HISS run on hexagonal CaO (No. 194) finished: calculated electronic band gap = 5.33 eV; vs observed: CaO (Fm-3m): band gap 6.9 eV (direct, optical)
HSE06 run on (010) monoclinic Sc2Te3 surface (No. 11), 8.1 Å thin film finished: calculated electronic band gap = 1.79 eV